According to r²SCAN+rVV10, the etch step (*CH2)SiF3 + HF(g) + NH3(g) → *CH3 + NH3(g) + SiF4(g) (HF breaking the last Si-C back bond, with NH3 as the proton's relay) on α-cristobalite SiO2(101) at a single-silanol coverage of 4.9 groups/nm² (simulation box with 1.63 nm² in-plane area) has a zero-point correction to the reaction energy (from the separated reactants to the separated products) of 0.07 eV.
At the r²SCAN+rVV10 level, the etch step (*Ge)(*GeH)2GeH + Br2(g) → (*Ge)(*GeH)GeHBr + *GeHBr (Br2 breaking the Ge-Ge chain bond) on Ge(110) surface with each topmost Ge atom bonded to one H atom (simulation box with 1.36 nm² in-plane area) shows a zero-point correction to the reaction energy (from the separated reactants to the product) of 0.05 eV.
At the r²SCAN+rVV10 level, the etch step (*Si)2(*SiH)Si• + Cl2(g) → (*Si)2(*SiH)SiCl + Cl(g) (the dangling bond taking Cl from Cl2) on Si(100)-(2×1), with one H on each dimer atom (1.18 nm² cell) (remark: other bonds change too; without the halogen atom's spin-orbit coupling) shows a zero-point correction to the reaction energy (from the separated reactants to the separated products) of 0.01 eV.
According to r²SCAN+rVV10, the reaction O-H* + O-BCl2* → (O)2BCl* + HCl (later ligand exchange; following O-H* + BCl3 → O-BCl2* + HCl; the grafted B is bonded to two O of the surface) on hydroxylated monoclinic HfO2(001), with 7.6 bridging OH per nm² (1.06 nm² cell) (remark: the initial surface has a lower form) has a zero-point correction to the reaction energy (to the separated products) of -0.13 eV.
According to r²SCAN+rVV10, the reaction In(CH3)3(g) + H* → In(CH3)2* + CH4(g) (exchange with a surface group; the molecule's C atom bonds to the surface group's H atom, and the rest of the molecule stays on the surface) at a surface In atom on H-covered InN(0001) (H on three top atoms in four, 1.30 nm² cell) (remark: a carrier lies partly on the slab's underside; its electronic state is in doubt; other bonds change too; the product isn't quite the equation's) has a zero-point correction to the reaction energy (from the separated reactants to the separated products) of 0.15 eV.
At the r²SCAN+rVV10 level, the reaction Hf-O + H2 → Hf-H + H-O of one molecule with one Hf-O bond in amorphous Hf2Si2O5N2 (at one 2.11 Å bond picked as typical, with the attacked Hf bonded to 4 O and 2 N, and the leaving O to 1 Si and 2 Hf at angles of 97° and 100° to the bond) (remark: a learned potential made the glass; other bonds change too; the search may have missed a lower form) shows a zero-point correction to the reaction energy (from the free gas and the empty glass) of 0.28 eV.
According to r²SCAN+rVV10, the reaction MoF6 → MoF5* + F* (dissociative adsorption) on unpassivated Pt(111) surface (slab model with a 1.07 nm² lateral cell) (remark: its electronic state is in doubt) has a zero-point correction to the reaction energy (from the separated reactants to the product) of -0.02 eV.
At the r²SCAN+rVV10 level, the etch step SOCl2(g) → Cl (on 1 Ni) + SOCl (on 2 Ni and 1 O), with the surface's Ni-O parted (SOCl2 breaking its S-Cl bond) on adsorbate-free NiO(100) (periodic surface cell, 1.38 nm² in area) (remark: no Hubbard U) shows a zero-point correction to the reaction energy (from the separated reactants to the product) of 0.03 eV.